First-principles data

Within HSE06 hybrid DFT, F₄Zr in Cmcm, no. 63 is found to have a calculated direct band gap of 7.37 eV.

Within r2SCAN+rVV10, ScWAs3 in P21/m is found to have a magnetic moment per atom of 0.00 μ_B/atom.

Within r2SCAN meta-GGA, Zr4MnRuO in F-43m is found to have a volume per atom of 17.0 Å³/atom.

Within r2SCAN+U, B₂O₄V in C2/c, no. 15 is found to have a shear modulus of elasticity of 132 GPa and a Young's modulus (Y) of 325 GPa.

La₃Mn₂N₆ in I4/mmm, no. 139 (double counting: following, bands: r2scan, kelvin: 600) was studied in r2SCAN+DMFT at 600 K, paramagnetic, where its PM-state E_gap (DMFT) equals 0.0 eV, its local magnetic moment at long times in dynamical mean-field theory equals 2.19 μB and its instantaneous local moment (DFT+DMFT) equals 2.69 μB.

Within r2SCAN+DMFT at 600 K with U = 7.9 eV, J = 0.97 eV and a fixed double counting, paramagnetic, CFe₂SiY in Cmcm, no. 63 (u: 7.9, j: 0.97, double counting: fixed, bands: r2scan, kelvin: 600) is found to have a PM-state E_gap (DMFT) of 0.0 eV, a largest long-lived local moment along one axis in paramagnetic DMFT of 0.72 μB and a maximum DMFT instantaneous local moment √⟨m_z²⟩ of 1.89 μB. Measurements on CFe2SiY (Cmcm) find a band gap of 0 eV (a metal, no gap).

Cs₂FFeI₅Sr in Cm, no. 8 was studied in r2SCAN+U, where its calculated density equals 4.45 g/cc and its energy relative to competing phases equals 104 meV per atom.

Within r2SCAN meta-GGA, Mn₂N₂Ra in I4/mmm, no. 139 is found to have a maximum local magnetic moment of 3.36 μB, a saturation magnetisation μ_0M_s of 0.00 T and an energy gain of the FM state over the most stable alternative spin configuration of -873 meV per magnetic atom.